A Zn atom (bonded to 4 O; 2.57 Å from the defect) at interstitial H (charge -1; as a hydroxyl; nearest metals Zn at 2.6 Å, Zn at 2.7 Å, In at 3.0 Å, Ga at 3.5 Å and In at 3.8 Å) in reduced-density amorphous InGaZnO4 (ρ = 4.75 g cm⁻³) was studied in LAK on r²SCAN geometries (remark: such values missed their lab check; a learned potential made the glass; the structure isn't a minimum in HSE06; metals trap two of the electrons, and in HSE06 such forms are almost never as stable as charge +1; includes a lasting rearrangement of the glass; the sign means little, as η is near 1), where its ⁶⁷Zn quadrupolar coupling constant C_Q equals 21.5 MHz. Within r²SCAN with semicore states, a Zn atom (bonded to 4 O at 1.94 to 2.10 Å) in non-crystalline In–Ga–Zn oxide with [In]:[Ga]:[Zn] = 1:3:6 (defect-free, quenched sample 7) (remark: such values missed their lab check; a learned potential made the glass) is found to have a ⁶⁷Zn quadrupolar coupling constant C_Q of 25.3 MHz. Within HSE06 on r²SCAN geometries, a Zn atom (bonded to 4 O; 3.01 Å from the defect) at an O vacancy holding one H (charge -1; as H on metal; the missing O was bonded to 1 Ga and 2 Zn; nearest metals Ga at 1.5 Å, Zn at 1.5 Å, Zn at 1.9 Å, Zn at 3.1 Å and Zn at 3.2 Å) in amorphous Ga-Zn oxide (Ga:Zn = 1:5) (remark: such values missed their lab check; a learned potential made the glass; it may ionize in a larger cell; metals trap two of the electrons, and in HSE06 such forms are almost never as stable as charge +1) is found to have a ⁶⁷Zn quadrupolar coupling constant C_Q of 31.0 MHz. Within DFT (r2SCAN), a Zn atom (bonded to 4 O; to 5 O without the defect; 2.17 Å from the defect) at an O vacancy (charge 0; the missing O was bonded to 1 In and 3 Zn; nearest metals In at 2.1 Å, Zn at 2.2 Å, Zn at 2.5 Å, Zn at 2.7 Å and Zn at 3.1 Å) in indium zinc oxide (amorphous, 1 In per 5 Zn) (remark: such values missed their lab check; a learned potential made the glass; it may ionize in a larger cell) is found to have a ⁶⁷Zn quadrupolar coupling constant C_Q of -17.6 MHz and a η (EFG) of 0.60. A Zn atom (bonded to 4 O at 1.96 to 2.03 Å) in gallium zinc oxide (amorphous, 1 Ga per 1 Zn) (defect-free, quenched sample 3) was studied in r²SCAN with semicore states (remark: such values missed their lab check; a learned potential made the glass), where its ⁶⁷Zn quadrupolar coupling constant C_Q equals -14.6 MHz. Within HSE06 on r²SCAN geometries, a Zn atom (bonded to 4 O; 2.89 Å from the defect) at an O vacancy with one H 2.8 Å away (charge -1; as H on metal; the missing O was bonded to 1 In, 1 Ga and 2 Zn; the metals nearest to the vacant site are Ga at 1.5 Å, In at 1.8 Å, Zn at 2.7 Å, Zn at 2.9 Å and Zn at 3.0 Å) in non-crystalline In–Ga–Zn oxide with [In]:[Ga]:[Zn] = 3:1:2 (remark: such values missed their lab check; a learned potential made the glass; it may ionize in a larger cell; metals trap two of the electrons, and in HSE06 such forms are almost never as stable as charge +1; the sign means little, as η is near 1) is found to have a ⁶⁷Zn quadrupolar coupling constant C_Q of -13.4 MHz. Within DFT (r2SCAN), a Zn atom (bonded to 3 O and 1 H; to 4 O without the defect; 1.71 Å from the defect) at an O vacancy holding one H (charge -1; as H on metal; the missing O was bonded to 1 In, 1 Ga and 2 Zn; nearest metals Ga at 1.5 Å, Zn at 1.9 Å, In at 2.0 Å, Zn at 2.7 Å and Zn at 2.8 Å) in non-crystalline In–Ga–Zn oxide with [In]:[Ga]:[Zn] = 5:1:6 (remark: such values missed their lab check; a learned potential made the glass; it may ionize in a larger cell; metals trap two of the electrons, and in HSE06 such forms are almost never as stable as charge +1) is found to have a ⁶⁷Zn quadrupolar coupling constant C_Q of 40.1 MHz and a η (EFG) of 0.34. Within DFT (r2SCAN), a Zn atom (bonded to 4 O; 3.23 Å from the defect) at an O vacancy (charge +2; the missing O was bonded to 2 Ga and 2 Zn; nearest metals Ga at 2.1 Å, Zn at 2.2 Å, Zn at 2.4 Å, Ga at 2.4 Å and Zn at 3.2 Å) in amorphous In-Ga-Zn oxide (In:Ga:Zn = 2:1:3) (remark: such values missed their lab check; a learned potential made the glass) is found to have a ⁶⁷Zn quadrupolar coupling constant C_Q of 24.6 MHz and a η (EFG) of 0.84. Within HSE06 on r²SCAN geometries, a Zn atom (bonded to 4 O; 2.87 Å from the defect) at two interstitial H from a split H2 (charge 0; as one H on metal and a hydroxyl; the metals nearest to either H are Zn at 1.6 Å, Zn at 1.7 Å, Zn at 2.5 Å, Zn at 2.5 Å and In at 2.7 Å) in amorphous In-Zn oxide (In:Zn = 1:3) (remark: such values missed their lab check; a learned potential made the glass; includes a lasting rearrangement of the glass) is found to have a ⁶⁷Zn quadrupolar coupling constant C_Q of 23.3 MHz. Within r²SCAN with semicore states, a Zn atom (bonded to 4 O at 1.96 to 2.00 Å) in non-crystalline In–Ga–Zn oxide with [In]:[Ga]:[Zn] = 2:1:2 (defect-free, quenched sample 6) (remark: such values missed their lab check; a learned potential made the glass) is found to have a ⁶⁷Zn quadrupolar coupling constant C_Q of 12.3 MHz. A Zn atom (bonded to 3 O and 1 H; to 4 O without the defect; 1.69 Å from the defect) at an O vacancy with one H 3.9 Å away (charge -1; as H on metal; the missing O was bonded to 4 Zn; the metals nearest to the vacant site are Zn at 1.6 Å, Zn at 1.8 Å, Zn at 1.9 Å, Zn at 2.1 Å and Zn at 2.9 Å) in gallium zinc oxide (amorphous, 1 Ga per 2 Zn) was studied in HSE06 on r²SCAN geometries (remark: such values missed their lab check; a learned potential made the glass; it may ionize in a larger cell; metals trap two of the electrons, and in HSE06 such forms are almost never as stable as charge +1), where its ⁶⁷Zn quadrupolar coupling constant C_Q equals 20.1 MHz. A Zn atom (neighbours O at 1.93, 1.99, 1.99 and 2.06 Å; nearest metal Zn at 2.92 Å; 2.44 Å from the defect) at interstitial H (charge +1; as a hydroxyl; nearest metals Zn at 2.4 Å, Zn at 2.6 Å, In at 2.7 Å, In at 2.9 Å and In at 2.9 Å) in indium zinc oxide (amorphous, 2 In per 1 Zn) was studied in LAK on r²SCAN geometries (remark: such values missed their lab check; a learned potential made the glass; the sign means little, as η is near 1), where its ⁶⁷Zn quadrupolar coupling constant C_Q equals 23.8 MHz and its η (EFG) equals 0.99.